Formula & Symmetry & Case & Method & Work function φ [eV] \\
\hline
Ta4Rh5In & P4/mmm & (110) surface, 8.1 Å film & r2SCAN meta-GGA & 4.51 \\
Sr$_5$AgO$_6$ (010) & C2/m & d$_{slab}$ = 15.8 Å & DFT (PBEsol) & 2.00 \\
MgRuRhSi (110) & F$\bar{4}$3m & d$_{slab}$ = 6.3 Å & DFT (PBEsol) & 4.37 \\
RuAl$_6$Si$_2$ (10$\bar{1}$0) & P$\bar{6}$2m & d$_{slab}$ = 5.8 Å & r²SCAN+SOC & 4.04 \\